First-principles data

compound & symmetry & case & functional & remark & defect formation enthalpy ΔH_f [eV] \\
\hline
PtIn6 & P4/mmm & neutral Pt vacancy, 28-atom cell, Pt-rich & OFR2 & doubtful: it includes the strain energy of another functional's geometry & 1.45 \\
GaAlAs2 & P1, triclinic & neutral point defect V(Al) (site 1 of 3), vs. pure elements, 24 atoms/cell & SCAN & doubtful: it includes the strain energy of another functional's geometry & 4.11 \\
Ag15In4Bi & P4/mmm, tetragonal & neutral point defect V(Ag) (site 3 of 6), vs. pure elements, 40 atoms/cell & SevenNet-l3i5 (machine-learned potential) & - & 0.47 \\
Ba2Pt6BSb & R-3m, rhombohedral & neutral point defect Ba(i), vs. pure elements, 30 atoms/cell & r2SCAN meta-GGA & - & 1.17 \\
Y5Au2Sb & I4/mcm & neutral Sb vacancy, 32-atom cell, from the pure elements & HSE06 hybrid DFT & doubtful: it includes the strain energy of another functional's geometry & 4.00 \\
BeCdZn2S4 & Cm, monoclinic & neutral point defect V(S) (site 5 of 8), vs. pure elements, 32 atoms/cell & r2SCAN meta-GGA & - & 2.82 \\
Y3PdNiCuAl3 & P3, trigonal & neutral point defect V(Y), vs. pure elements, 27 atoms/cell & vdW-DF-cx & doubtful: it includes the strain energy of another functional's geometry & 3.73 \\
YTaO4 & Pmn21, orthorhombic & neutral point defect Y(Ta), vs. pure elements, 24 atoms/cell & GGA-PBEsol & - & 1.87 \\
Co3C2Se2O10 & C2/m & neutral Co vacancy (site 2 of 2), 34-atom cell, from the pure elements & r2SCAN meta-GGA & doubtful & 3.70 \\
ScZr2InN & P4/mmm & neutral Sc vacancy, 30-atom cell, from the pure elements & r2SCAN meta-GGA & - & 1.74 \\
Ca2ScAg3 & P4/mmm & neutral Ca vacancy, 24-atom cell, from the pure elements & r2SCAN+D3(BJ) & - & 1.92 \\
HfGeO4 & I41/amd, tetragonal & neutral point defect H(i), vs. pure elements, 36 atoms/cell & rVV10 & doubtful: it includes the strain energy of another functional's geometry & 2.02 \\